First-principles data

## cleavage of the Si–C bond in SiF₃-CH(SiH₃)₂ (model cluster for SiC or SiCO) by aqueous OH⁻, plus 3 explicit H2O, etchant conc. 1 M, proceeding associatively
DLPNO-CCSD(T)/CBS//B3LYP-D4 plus ωB97M-V/SMD solvation results
remark: this method missed its lab check; the change with temperature is unreliable
log10 of the Eyring rate per bond in s⁻¹ (80 °C, 1 mol/L of etchant): -5.7

## the gas-phase dissociative ionization e⁻ + TeO(OH)2 → TeO(OH) + OH⁺ + 2 e⁻
r²SCAN-D4//ωB97X-D3(BJ) results
remark: not checked against measurements
thermochemical threshold energy at 0 K: 16.06 eV